Crystal, Space group, System, Theory, Remark, Result
Si2CN4, Aea2, -2.4% uniaxial strain along [100], HISS, -, calculated band gap Eg 6.53 eV
Cu1 Mo1 Ti1 Zr1, "F-43m, #216", -, EAM (force field), -, lowest zone-centre optic mode frequency (negative when imaginary) 195.0 1/cm
Ba1 O2 Zn1, "P3121, #152", -, rigid-ion Morse (force field), without LO-TO splitting, highest Γ-point phonon frequency 715 1/cm
2H-VTe2, -, -, HSE06 hybrid DFT, -, net magnetic moment μ 0.35 μ_B/atom
Al3 Ru1 Sn2 Y3, "P-62m, #189", -, optB88-vdW, doubtful: it includes the strain energy of another functional's geometry, ΔEf -0.68 eV/atom
Al1 Au2 Ca1 Ga1, "I-4m2, #119", -, r2SCAN meta-GGA, -, phonon contribution to the basal-plane electrical resistivity at 300 K 15.13 uOhm cm; phonon-limited resistivity along the c axis at 300 K 24.38 uOhm cm; λ 0.641; mean free path of electrons at 300 K 6.520 nm
C1 Hf1 Sn1 Zr1, "P-6m2, #187", -, DFT (PBEsol), -, density of states N(E) averaged over approximately EF ± 0.2 eV 0.385 states/eV per atom; modulus of rigidity (Hill average) 94.06 GPa; isotropic Young's modulus in the Voigt–Reuss–Hill (VRH) scheme 231.8 GPa; C11 259.2 GPa; C12 64.22 GPa; C13 98.20 GPa
Zn4InHg3Al4, I4mm, -, HSEsol+SOC, doubtful, density of states N(E) averaged over approximately EF ± 0.4 eV 0.280 states/eV per atom
Ga1 In1 Sb2, "P-4m2, #115", -, TPSS, doubtful: it includes the strain energy of another functional's geometry, ΔEf -0.08 eV/atom
Al1 As4 Ga1 In4 P2, "Cm, #8", "+1.5% biaxial strain in (001), no Poisson relaxation", HSE06 hybrid DFT, -, ⟨dNN⟩ 2.536 Å; minimum distance from As to its nearest neighbors 2.476 Å; maximum distance from As to its first-shell neighbors 2.682 Å
Cr1 Cu2 O4 Sc1, "C2/m, #12", -, DFT (PBEsol), -, average of the 6 shortest interatomic distances from the Sc site 2.074 Å
Mn5 Os1, "Cmmm, #65", -, r2SCAN meta-GGA, doubtful: it relaxed to a cell whose proportions differ from the given one's by over 8%; without LO-TO splitting, highest Γ-point phonon frequency 278 1/cm
Cu2 Sc3 Zr1, "P4/mmm, #123", (001) plane strained biaxially by -2.4%, r2SCAN meta-GGA, without LO-TO splitting, highest Γ-point phonon frequency 213 1/cm
Ba1 Zn1, "R-3m, #166", -, BEEF-vdW, -, density of states N(E) averaged over approximately EF ± 0.4 eV 1.104 states/eV per atom; E − E(CsCl-type) 40.09 meV/atom
Fe9 Si1 Sn2, "Immm, #71", -, HSE12s, doubtful: it relaxed to a cell whose proportions differ from the given one's by over 8%, net magnetic moment μ 2.24 μ_B/atom
As2 B1 In2 N1, "P3m1, #156", -, DFT (PBEsol), without LO-TO splitting, highest Γ-point phonon frequency 961 1/cm